[r²SCAN-D4/SMD//B3LYP-D4] the aqueous cleavage of the Si-N bond of Si(NH2)2F-NHSiH3 (a cluster model of silicon nitride) by H2O2 (keeping its O-O bond), 3 further explicit waters, etchant at 1 mol/L, associative path (remark: this method missed its lab check; probably overstates the barrier, as another protonated group would leave first; ωB97M-V's Si-N barriers are far below those from measured etch rates): Gibbs energy barrier at 25 °C (largest rise from the reactants or any minimum reached first) = 44.2 kJ/mol, log10 of the Eyring rate per bond in s⁻¹ (25 °C, 1 mol/L of etchant) = 5.1
[r²SCAN-D4/SMD//B3LYP-D4] aqueous cleavage of the Si-H bond of Si(OSiH3)3-H (a cluster model of silicon's native oxide) by water (helped by NH3), 3 added explicit waters, c(etchant) = 1 mol/L, along the associative path (remark: this method missed its lab check): Gibbs energy barrier at 25 °C (largest rise from the reactants or any minimum reached first) = 59.1 kJ/mol, log10 of the Eyring rate per bond in s⁻¹ (25 °C, 1 mol/L of etchant) = 2.4
[r²SCAN-D4/SMD//B3LYP-D4] aqueous cleavage of the Si-H bond of Si(SiH3)(NH2)(OH)-H (a cluster model of silicon with nitrogen) by HF2⁻, 3 added explicit waters, c(etchant) = 1 mol/L, along the associative path (remark: this method missed its lab check; probably overstates the barrier, as another protonated group would leave first): Gibbs energy barrier at 25 °C (largest rise from the reactants or any minimum reached first) = 76.4 kJ/mol, log10 of the Eyring rate per bond in s⁻¹ (25 °C, 1 mol/L of etchant) = -0.6
[r²SCAN-D4/SMD//B3LYP-D4] the aqueous cleavage of the Si-C bond of Si(OH)3-CH3 (a cluster model of a low-k organosilicate) by acid hydrolysis with H3O⁺, 3 further explicit waters, etchant at 1 mol/L, dissociative path (remark: this method missed its lab check; probably too high, as the hydronium must stay beside the bond): Gibbs energy barrier at 25 °C (largest rise from the reactants or any minimum reached first) = 159.2 kJ/mol, log10 of the Eyring rate per bond in s⁻¹ (25 °C, 1 mol/L of etchant) = -15.1
[PBE0-D3(BJ)/SMD//B3LYP-D4] NH3-assisted hydrolysis of the Si–N bond in the silicon nitride cluster model Si(NHSiH3)2(OH)-NHSiH3 in aqueous solution, 3 additional explicit waters, etchant concentration 1 mol/L, associative mechanism, alternative to the lowest-energy path located (remark: this method missed its lab check; ωB97M-V's Si-N barriers are far below those from measured etch rates): Gibbs energy barrier at 25 °C (largest rise from the reactants or any minimum reached first) = 67.2 kJ/mol
[LC-ωPBE-D3(BJ)/SMD//B3LYP-D4] the aqueous cleavage of the Si-Si bond of SiH-Si under the dimer of a nine-atom cage cut from Si(100) and capped with H (a cluster model of silicon) by water, 3 further explicit waters, in pure water, direct path with no adduct (remark: this method missed its lab check): Gibbs energy barrier at 25 °C (largest rise from the reactants or any minimum reached first) = 140.7 kJ/mol, log10 of the Eyring rate per bond in s⁻¹ (25 °C, in pure water) = -11.9
[ωB97M-V/SMD//B3LYP-D4] the aqueous oxidation of the Si-Si bond of SiH2(SiH3)-SiH3 (a cluster model of silicon) by H2O2 with NH3, 3 further explicit waters, etchant at 1 mol/L, its parts already together, multistep oxidation (remark: this method missed its lab check): Gibbs energy barrier at 25 °C (largest rise from the reactants or any minimum reached first) = 86.0 kJ/mol, log10 of the Eyring rate per bond in s⁻¹ (25 °C, 1 mol/L of preassociated etchant) = -2.3
[ωB97M-V/SMD//B3LYP-D4] aqueous cleavage of the Si-O bond of SiF2-O in the ring SiF2O(SiH2O)4 (a cluster model of SiO2) by acid hydrolysis with H3O⁺, 3 added explicit waters, c(etchant) = 1 mol/L, along the associative path (remark: this method missed its lab check; probably too high, as the hydronium must stay beside the bond): Gibbs energy barrier at 25 °C (largest rise from the reactants or any minimum reached first) = 77.9 kJ/mol, log10 of the Eyring rate per bond in s⁻¹ (25 °C, 1 mol/L of etchant) = -0.9, log10 of the second-order Eyring rate constant per bond in L mol⁻¹ s⁻¹ (25 °C, dilute limit) = -0.9
[ωB97M-V/C-PCM//B3LYP-D4] H3PO4-assisted hydrolysis of the Si–N bond in the silicon nitride cluster model SiF3-N(SiH3)2 in aqueous solution, 3 additional explicit waters, etchant concentration 1 mol/L, associative mechanism, alternative to the lowest-energy path located (remark: this method missed its lab check; ωB97M-V's Si-N barriers are far below those from measured etch rates): Gibbs energy barrier at 25 °C (largest rise from the reactants or any minimum reached first) = 67.5 kJ/mol
[r²SCAN-D4/SMD//B3LYP-D4] the aqueous oxidation of the Si-H bond of Si(OH)F2-H by H2O2, 3 further explicit waters, etchant at 1 mol/L, multistep oxidation (remark: this method missed its lab check): Gibbs energy barrier at 25 °C (largest rise from the reactants or any minimum reached first) = 48.5 kJ/mol, log10 of the Eyring rate per bond in s⁻¹ (25 °C, 1 mol/L of etchant) = 4.3
[LC-ωPBE-D3(BJ)/SMD//B3LYP-D4] aqueous cleavage of the Si-O bond of Si(OH)3-OH by water (helped by H3PO4), 3 added explicit waters, c(etchant) = 1 mol/L, along the associative path (remark: this method missed its lab check): Gibbs energy barrier at 25 °C (largest rise from the reactants or any minimum reached first) = 77.4 kJ/mol, log10 of the Eyring rate per bond in s⁻¹ (25 °C, 1 mol/L of etchant) = -0.8
[PBE0-D3(BJ)/SMD//B3LYP-D4] aqueous cleavage of the Si-O bond of Si-OH at a corner of the cube Si8O12, whose other corners bear H (a cluster model of SiO2) by HF2⁻, 3 added explicit waters, c(etchant) = 1 mol/L, along the associative path (remark: this method missed its lab check): Gibbs energy barrier at 25 °C (largest rise from the reactants or any minimum reached first) = 63.7 kJ/mol, log10 of the Eyring rate per bond in s⁻¹ (25 °C, 1 mol/L of etchant) = 1.6
[PBE0-D3(BJ)/SMD//B3LYP-D4] aqueous-phase reaction in which H2O2 oxidizes the Si-H bond of a Si(GeH3)F2-H cluster used to model SiGe, with 3 extra water molecules treated explicitly, 1 mol L⁻¹ etchant, oxidation via a multistep mechanism (remark: this method missed its lab check): Gibbs energy barrier at 25 °C (largest rise from the reactants or any minimum reached first) = 70.9 kJ/mol, log10 of the Eyring rate per bond in s⁻¹ (25 °C, 1 mol/L of etchant) = 0.4
[LC-ωPBE-D3(BJ)/SMD//B3LYP-D4] the aqueous cleavage of the Ta-N bond of TaO(OH)2-NHTaO(OH)2 (a cluster model of the oxidised surface of a nitride of Ta) by HF, 3 further explicit waters, etchant at 1 mol/L, a path on which the metal first binds the new group (remark: this method missed its lab check; B3LYP-D4 and ωB97M-V disagree, so the saddle may be misplaced; a lower path may exist; the metal has fewer neighbors than in many solids, so may react far more easily than its film; the metal may hold too few waters; ωB97M-V's barriers on metals are below measured ones; forms with a further bridge, which can be much lower, were left out): Gibbs energy barrier at 25 °C (largest rise from the reactants or any minimum reached first) = 154.6 kJ/mol, log10 of the Eyring rate per bond in s⁻¹ (25 °C, 1 mol/L of etchant) = -14.3
[ωB97M-V/C-PCM//B3LYP-D4] Si(SiH3)F2-H + HO2⁻ reaction (aqueous Si-H oxidation, cluster model of Si), with 3 extra water molecules treated explicitly, 1 mol L⁻¹ etchant, oxidation via a multistep mechanism (remark: this method missed its lab check; probably too high, as this functional overestimates saddles with a long O-O bond): Gibbs energy barrier at 25 °C (largest rise from the reactants or any minimum reached first) = 77.4 kJ/mol, log10 of the Eyring rate per bond in s⁻¹ (25 °C, 1 mol/L of etchant) = -0.8
[ωB97M-V/C-PCM//B3LYP-D4] aqueous-phase Ge–H bond cleavage by H2O in a GeH(GeH3)2–H cluster representing germanium, +2 explicit H2O, pure H2O, direct, no adduct (remark: this method missed its lab check; ωB97M-V's barriers for Ge and SiGe are far above those from measured etch rates): Gibbs energy barrier at 25 °C (largest rise from the reactants or any minimum reached first) = 262.2 kJ/mol, log10 of the Eyring rate per bond in s⁻¹ (25 °C, in pure water) = -33.1
[PBE0-D3(BJ)/SMD//B3LYP-D4] Si–O bond cleavage in the low-k organosilicate cluster model Si(OSiH3)2(CH3)–OSiH3 by OH⁻ with N(CH3)4⁺ in aqueous solution, associative reaction path, 1 M etchant as a preformed complex, 3 added explicit waters (remark: this method missed its lab check): Gibbs energy barrier at 25 °C (largest rise from the reactants or any minimum reached first) = 59.9 kJ/mol, log10 of the Eyring rate per bond in s⁻¹ (25 °C, 1 mol/L of preassociated etchant) = 2.3
[r²SCAN-D4/SMD//B3LYP-D4] aqueous cleavage of the Ti-N bond of Ti(NH2)3-NHTi(NH2)3 (a cluster model of a nitrogen-rich nitride of Ti) by HCl, adduct-free direct pathway, 1 M etchant as a preformed complex, 3 added explicit waters (remark: this method missed its lab check; the metal has fewer neighbors than in many solids, so may react far more easily than its film; the metal may hold too few waters; ωB97M-V's barriers on metals are below measured ones; forms with a further bridge, which can be much lower, were left out): Gibbs energy barrier at 25 °C (largest rise from the reactants or any minimum reached first) = 52.2 kJ/mol, log10 of the Eyring rate per bond in s⁻¹ (25 °C, 1 mol/L of preassociated etchant) = 3.6
[PBE0-D3(BJ)/SMD//B3LYP-D4] the aqueous cleavage of the Ge-Ge bond of GeH2(GeH3)-GeH3 (a cluster model of germanium) by F⁻, 3 further explicit waters, etchant at 1 mol/L, direct path with no adduct (remark: this method missed its lab check; ωB97M-V's barriers for Ge and SiGe are far above those from measured etch rates): Gibbs energy barrier at 25 °C (largest rise from the reactants or any minimum reached first) = 162.3 kJ/mol, log10 of the Eyring rate per bond in s⁻¹ (25 °C, 1 mol/L of etchant) = -15.6
[r²SCAN-D4/SMD//B3LYP-D4] rupture of the Si–N linkage upon NH2O⁻ attack on SiF3–N(SiH3)2 (a molecular model of silicon nitride) in aqueous media, 3 added explicit waters, c(etchant) = 1 mol/L, along the associative path (remark: this method missed its lab check; rough, as its top isn't a saddle; ωB97M-V's Si-N barriers are far below those from measured etch rates): Gibbs energy barrier at 25 °C (largest rise from the reactants or any minimum reached first) = 283.9 kJ/mol, log10 of the Eyring rate per bond in s⁻¹ (25 °C, 1 mol/L of etchant) = -36.9
[PBE0-D3(BJ)/SMD//B3LYP-D4] yttrium–oxygen bond rupture by the combined action of HF and H3O⁺ in water for the Y(OH)2(H2O)–OSi(OH)3 cluster representing yttrium silicate, with 3 extra waters treated explicitly, 1 mol L⁻¹ preassembled etchant, metal first coordinates the incoming group (remark: this method missed its lab check; the metal has fewer neighbors than in many solids, so may react far more easily than its film; the metal may hold too few waters; ωB97M-V's barriers on metals are below measured ones; forms with a further bridge, which can be much lower, were left out): Gibbs energy barrier at 25 °C (largest rise from the reactants or any minimum reached first) = 39.7 kJ/mol, log10 of the Eyring rate per bond in s⁻¹ (25 °C, 1 mol/L of preassociated etchant) = 5.8
[LC-ωPBE-D3(BJ)/SMD//B3LYP-D4] reaction Si(SiH3)(OH)2-SiH3 + H2F3⁻ (Si-Si cleavage, aqueous, Si cluster model), 3 added explicit waters, c(etchant) = 1 mol/L, along the associative path (remark: this method missed its lab check): Gibbs energy barrier at 25 °C (largest rise from the reactants or any minimum reached first) = 72.3 kJ/mol, log10 of the Eyring rate per bond in s⁻¹ (25 °C, 1 mol/L of etchant) = 0.1
[PBE0-D3(BJ)/SMD//B3LYP-D4] splitting of the silicon model compound Si(SiH3)2(OH)-SiH3 at the Si-Si bond by the F⁻ anion in water, 3 additional explicit waters, etchant concentration 1 mol/L, associative mechanism, alternative to the lowest-energy path located (remark: this method missed its lab check; rough, as a constrained structure stands in for a saddle): Gibbs energy barrier at 25 °C (largest rise from the reactants or any minimum reached first) = 79.4 kJ/mol
[DLPNO-CCSD(T)/CBS//B3LYP-D4 plus ωB97M-V/SMD solvation] acid attack by aqueous H3O⁺ on the silicon nitride model cluster Si(NH2)2(OH)-NH2 with hydrolysis of its Si–N bond, 3 additional explicit waters, etchant concentration 1 mol/L, associative mechanism, alternative to the lowest-energy path located (remark: this method missed its lab check; a structure keeps a stray imaginary mode; ωB97M-V's Si-N barriers are far below those from measured etch rates): Gibbs energy barrier at 25 °C (largest rise from the reactants or any minimum reached first) = 37.4 kJ/mol
[PBE0-D3(BJ)/SMD//B3LYP-D4] breaking of the Si-O bond in a cluster model of SiO2, SiF3-OSiH3, by HF with H3O⁺ participation in the aqueous phase, associative reaction path, 1 M etchant as a preformed complex, 3 added explicit waters (remark: this method missed its lab check): Gibbs energy barrier at 25 °C (largest rise from the reactants or any minimum reached first) = 54.6 kJ/mol, log10 of the Eyring rate per bond in s⁻¹ (25 °C, 1 mol/L of preassociated etchant) = 3.2
[ωB97M-V/C-PCM//B3LYP-D4] wet-etch step in which H3PO4 in water breaks the Si-O bond of the SiO2 cluster model Si(OH)2F-OSi(OH)3, 3 additional explicit waters, etchant concentration 1 mol/L, associative mechanism, alternative to the lowest-energy path located (remark: this method missed its lab check): Gibbs energy barrier at 25 °C (largest rise from the reactants or any minimum reached first) = 69.7 kJ/mol
[r²SCAN-D4/SMD//B3LYP-D4] wet-etch step in which NH3 in water breaks the Ti-O bond of the TiO2 cluster model Ti(OH)3-OTi(OH)3, 3 additional explicit waters, etchant concentration 1 mol/L, via initial coordination of the entering group to the metal (remark: this method missed its lab check; the metal has fewer neighbors than in many solids, so may react far more easily than its film; the metal may hold too few waters; ωB97M-V's barriers on metals are below measured ones; forms with a further bridge, which can be much lower, were left out): Gibbs energy barrier at 25 °C (largest rise from the reactants or any minimum reached first) = 60.2 kJ/mol, log10 of the Eyring rate per bond in s⁻¹ (25 °C, 1 mol/L of etchant) = 2.3
[LC-ωPBE-D3(BJ)/SMD//B3LYP-D4] the aqueous cleavage of the Si-H bond of SiH3-H by HF2⁻, 3 further explicit waters, etchant at 1 mol/L, associative path (remark: this method missed its lab check): Gibbs energy barrier at 25 °C (largest rise from the reactants or any minimum reached first) = 72.5 kJ/mol, log10 of the Eyring rate per bond in s⁻¹ (25 °C, 1 mol/L of etchant) = 0.1
[ωB97M-V/SMD//B3LYP-D4] Si-O bond-breaking step in the hydrolysis of Sn silicate by liquid water (cluster model Si(OH)3-OSn(OH)3), extra explicit H2O: 3, medium: pure water, path: associative, not the lowest found (remark: this method missed its lab check; the metal has fewer neighbors than in many solids, so may react far more easily than its film; the metal may hold too few waters; forms with a further bridge, which can be much lower, were left out): Gibbs energy barrier at 25 °C (largest rise from the reactants or any minimum reached first) = 65.8 kJ/mol
[ωB97M-V/SMD//B3LYP-D4] hydrolysis of the Si–O bond of Si(CH3)2(OH)-OSiH3 (a low-k organosilicate cluster model) in aqueous solution, extra explicit H2O: 3, medium: pure water, mechanism: associative (remark: this method missed its lab check): Gibbs energy barrier at 25 °C (largest rise from the reactants or any minimum reached first) = 129.3 kJ/mol, log10 of the Eyring rate per bond in s⁻¹ (25 °C, in pure water) = -9.9
[LC-ωPBE-D3(BJ)/SMD//B3LYP-D4] the aqueous cleavage of the Ga-O bond of Ga(OH)2(H2O)-OGa(OH)2(H2O) (a cluster model of Ga2O3) by HCl, 3 further explicit waters, etchant at 1 mol/L, its parts already together, a path on which the metal first binds the new group (remark: this method missed its lab check; the metal has fewer neighbors than in many solids, so may react far more easily than its film; the metal may hold too few waters; ωB97M-V's barriers on metals are below measured ones; forms with a further bridge, which can be much lower, were left out): Gibbs energy barrier at 25 °C (largest rise from the reactants or any minimum reached first) = 30.2 kJ/mol, log10 of the Eyring rate per bond in s⁻¹ (25 °C, 1 mol/L of preassociated etchant) = 7.5
[PBE0-D3(BJ)/SMD//B3LYP-D4] OH⁻ attack on SiH3-F in water leading to Si–F cleavage, 3 added explicit waters, c(etchant) = 1 mol/L, along the associative path (remark: this method missed its lab check; rough, as its top isn't a saddle): Gibbs energy barrier at 25 °C (largest rise from the reactants or any minimum reached first) = 31.4 kJ/mol, log10 of the Eyring rate per bond in s⁻¹ (25 °C, 1 mol/L of etchant) = 7.3